First-principles data

Within r²SCAN+U, the magnesium vanadium oxide MgV$_{4}$O$_{8}$ (C2) (remark: has imaginary modes) is found to have a most imaginary phonon frequency of -137 cm-1, a highest phonon frequency of 721 cm-1 and a highest longitudinal phonon frequency at gamma of 721 cm-1. AsBiLa$_{2}$O$_{6}$ (Cmc2$_{1}$) was studied in r2SCAN (remark: has imaginary modes), where its most imaginary phonon frequency equals -67 cm-1, its highest phonon frequency equals 716 cm-1 and its highest longitudinal phonon frequency at gamma equals 711 cm-1.